DFT results

Within DFT-r2SCAN, the (112̄0) ordered In₀.₅Ga₀.₅As surface (P3m1, #156) (t_film = 6.2 Å) is found to have a surface energy σ of 0.55 J/m^2.